Task: estimate the r2SCAN meta-GGA result for rhombohedral SrGa2P2 (space group R-3m, No. 166).
Answer: lattice thermal conductivity in its best direction at 300 K by the Boltzmann equation in r2SCAN 11.63 W/(m K) and rise in the lattice thermal conductivity in r2SCAN at 300 K with one isotope of each element 2.0 %

Task: estimate the r2SCAN+rVV10 result for rhombohedral ZnAlSbSe (space group R3m, No. 160).
Answer: lattice thermal conductivity in its best direction at 300 K by the Boltzmann equation in r2SCAN 9.97 W/(m K)

Task: estimate the r2SCAN+rVV10 result for orthorhombic La3AlS6 (space group Cmc21, No. 36).
Answer: lattice thermal conductivity in its best direction at 300 K by the Boltzmann equation in r2SCAN 3.92 W/(m K)

Q: What does r2SCAN+rVV10 give for AgCdGaTe3 (space group I-42d) (temperature: 300, grain: 20)?
A: The lattice thermal conductivity in its best direction at 300 K by the Boltzmann equation in r2SCAN is 1.60 W/(m K), the mean lattice thermal conductivity with one isotope of each element at 300 K by the Boltzmann equation in r2SCAN is 1.54 W/(m K), the share of the heat-carrying phonons' scattering that is by four-phonon collisions at 300 K by the Boltzmann equation in r2SCAN is 22.8 %, the free path beyond which half of the heat is carried at 300 K by the Boltzmann equation in r2SCAN is 92.3 nm, the lattice thermal conductivity along a at 300 K by the Boltzmann equation in r2SCAN is 1.60 W/(m K) and the lattice thermal conductivity along b at 300 K by the Boltzmann equation in r2SCAN is 1.60 W/(m K).

Task: estimate the r2SCAN meta-GGA result for monoclinic In2Si2O7 (indium disilicate) (space group C2/m, No. 12).
Answer: lattice thermal conductivity in its best direction at 300 K by the Boltzmann equation in r2SCAN 10.90 W/(m K) and rise in the lattice thermal conductivity in r2SCAN at 300 K with one isotope of each element 0.18 %

Task: estimate the r2SCAN meta-GGA result for rhombohedral MgPdF6 (space group R-3, No. 148).
Answer: lattice thermal conductivity in its best direction at 300 K by the Boltzmann equation in r2SCAN 12.97 W/(m K)

Task: estimate the r2SCAN+rVV10 result for CuGa2AsTe2 (space group I-4m2).
Answer: lattice thermal conductivity in its best direction at 300 K by the Boltzmann equation in r2SCAN 15.93 W/(m K)

Q: What does r2SCAN+rVV10 give for rhombohedral Ge2Te3 (space group R-3, No. 148) (temperature: 300)?
A: The lattice thermal conductivity in its best direction at 300 K by the Boltzmann equation in r2SCAN is 0.63 W/(m K), the mean lattice thermal conductivity with one isotope of each element at 300 K by the Boltzmann equation in r2SCAN is 0.52 W/(m K), the share of the heat-carrying phonons' scattering that is by four-phonon collisions at 300 K by the Boltzmann equation in r2SCAN is 16.7 % and the free path beyond which half of the heat is carried at 300 K by the Boltzmann equation in r2SCAN is 3.7 nm.

Task: estimate the r2SCAN+rVV10 result for tetragonal Cd4Te2SeS (space group I-4, No. 82) (temperature: 300).
Answer: lattice thermal conductivity in its best direction at 300 K by the Boltzmann equation in r2SCAN 3.70 W/(m K), mean lattice thermal conductivity with one isotope of each element at 300 K by the Boltzmann equation in r2SCAN 3.71 W/(m K), share of the heat-carrying phonons' scattering that is by four-phonon collisions at 300 K by the Boltzmann equation in r2SCAN 27.5 %, free path beyond which half of the heat is carried at 300 K by the Boltzmann equation in r2SCAN 166.9 nm, lattice thermal conductivity along a at 300 K by the Boltzmann equation in r2SCAN 3.68 W/(m K) and lattice thermal conductivity along b at 300 K by the Boltzmann equation in r2SCAN 3.68 W/(m K)

Q: What does r2SCAN meta-GGA give for tetragonal Cd3BeO4 (space group I-42m, No. 121)?
A: The lattice thermal conductivity in its best direction at 300 K by the Boltzmann equation in r2SCAN is 7.08 W/(m K) and the rise in the lattice thermal conductivity in r2SCAN at 300 K with one isotope of each element is 1.7 %.

Task: estimate the r2SCAN meta-GGA result for stannite-type copper zinc silicon selenide.
Answer: lattice thermal conductivity in its best direction at 300 K by the Boltzmann equation in r2SCAN 5.85 W/(m K)

Q: What does r2SCAN meta-GGA give for tetragonal CuAlTe2 (copper aluminum ditelluride) (space group I-42d, No. 122)?
A: The lattice thermal conductivity in its best direction at 300 K by the Boltzmann equation in r2SCAN is 9.90 W/(m K) and the rise in the lattice thermal conductivity in r2SCAN at 300 K with one isotope of each element is 2.37 %.

Task: estimate the r2SCAN+rVV10 result for GaSbS4 (space group P2/m).
Answer: lattice thermal conductivity in its best direction at 300 K by the Boltzmann equation in r2SCAN 8.51 W/(m K)

Q: What does r2SCAN meta-GGA give for monoclinic HfSi2O6 (space group C2/c, No. 15)?
A: The lattice thermal conductivity in its best direction at 300 K by the Boltzmann equation in r2SCAN is 13.53 W/(m K) and the rise in the lattice thermal conductivity in r2SCAN at 300 K with one isotope of each element is 0.43 %.

Q: What does r2SCAN meta-GGA give for rhombohedral ThZnAsN (space group R-3m, No. 166)?
A: The lattice thermal conductivity in its best direction at 300 K by the Boltzmann equation in r2SCAN is 10.05 W/(m K).

Q: What does r2SCAN meta-GGA give for tetragonal KMgAs (space group P4/nmm, No. 129)?
A: The lattice thermal conductivity in its best direction at 300 K by the Boltzmann equation in r2SCAN is 5.79 W/(m K).

Task: estimate the r2SCAN+rVV10 result for trigonal MoTeSe (space group P-3m1, No. 164).
Answer: lattice thermal conductivity in its best direction at 300 K by the Boltzmann equation in r2SCAN 31.75 W/(m K)

Q: What does r2SCAN meta-GGA give for wurtzite-stannite copper zinc germanium sulfide?
A: The lattice thermal conductivity in its best direction at 300 K by the Boltzmann equation in r2SCAN is 9.27 W/(m K).

Q: What does r2SCAN meta-GGA give for tetragonal magnesium fluoride?
A: The lattice thermal conductivity in its best direction at 300 K by the Boltzmann equation in r2SCAN is 29.82 W/(m K) and the rise in the lattice thermal conductivity in r2SCAN at 300 K with one isotope of each element is 1.52 %.

Q: What does r2SCAN meta-GGA give for monoclinic InNbO4 (indium niobate) (space group C2/m, No. 12)?
A: The lattice thermal conductivity in its best direction at 300 K by the Boltzmann equation in r2SCAN is 9.04 W/(m K).

Task: estimate the r2SCAN+rVV10 result for monoclinic Ca2CdSe3 (space group Cc, No. 9).
Answer: lattice thermal conductivity in its best direction at 300 K by the Boltzmann equation in r2SCAN 1.91 W/(m K)

Task: estimate the r2SCAN+rVV10 result for monoclinic CaCd2Te3 (space group Cc, No. 9).
Answer: lattice thermal conductivity in its best direction at 300 K by the Boltzmann equation in r2SCAN 0.94 W/(m K)

Task: estimate the r2SCAN meta-GGA result for orthorhombic AgCd2AlS4 (space group Pmn21, No. 31) (temperature: 300).
Answer: lattice thermal conductivity in its best direction at 300 K by the Boltzmann equation in r2SCAN 2.06 W/(m K), mean lattice thermal conductivity with one isotope of each element at 300 K by the Boltzmann equation in r2SCAN 1.88 W/(m K), share of the heat-carrying phonons' scattering that is by four-phonon collisions at 300 K by the Boltzmann equation in r2SCAN 23.4 %, free path beyond which half of the heat is carried at 300 K by the Boltzmann equation in r2SCAN 106.1 nm, lattice thermal conductivity along a at 300 K by the Boltzmann equation in r2SCAN 2.06 W/(m K) and lattice thermal conductivity along b at 300 K by the Boltzmann equation in r2SCAN 1.72 W/(m K)

Task: estimate the r2SCAN meta-GGA result for rhombohedral ordered ZnTe0.75S0.25 (space group R3m, No. 160).
Answer: lattice thermal conductivity in its best direction at 300 K by the Boltzmann equation in r2SCAN 6.51 W/(m K)